{"compound": "SiO2/Si(111) interface", "system": "O atom (bonded to 2 Si at 1.62 to 1.66 Å with an angle of 135°; 3.5 Å from the defect's centre; 0.5 Å into the amorphous SiO2 from the interface) at a Si dangling bond (backed by three Si, a centre of the Pb family) (charge -1; 0.7 Å into the Si from the interface) in a stack", "method": "HSE06", "remark": "one small model of the interface", "ground-state O partial charge from intrinsic atomic orbitals [e]": -0.90}